1. BiC₂CsO₆ (P1̄): HSE06 with spin-orbit coupling valley splitting of the valence edge in HSE06 0.000 meV, share of Rashba's pattern in the conduction edge's spins in HSE06 0.00 %, share of Rashba's pattern in the valence edge's spins in HSE06 0.00 %